First-principles data

* TaH2(CH3O)3 + AlH3 → TaH3(CH3O)2 + AlH2(CH3O) (gas-phase ligand exchange): ωB97X-D3(BJ) newly formed Ta–H bond distance in product 1 1.77 angstrom, Mayer bond order of the first product's new tantalum–hydrogen bond 0.97, charge on Ta in the first product from Hirshfeld population analysis 0.59 e, d(Al–O) of the new bond in the second product 1.69 angstrom, Mayer bond order (MBO) of the newly formed Al–O bond in the second product 1.17, Hirshfeld charge on Al in the second product 0.56 e